Simulation summary

Q: What does PET-OMat-S (machine-learned potential) give for tetragonal ordered Cd$_{0.5}$Hg$_{0.5}$S [No. 115]?
A: The ΔE$_{mix}$ vs. F$\bar{4}$3m CdS and F$\bar{4}$3m HgS is 2.805 meV atom⁻¹.